Simulation summary

Compound; Space group; Method; Remark; Energy of mixing from SrCaAg6 and SrCaMg6 in the Pmm2 structure [meV/atom]
Ag4CaMg2Sr; Pmm2; LAK; doubtful: it includes the strain energy of another functional's geometry; -50.92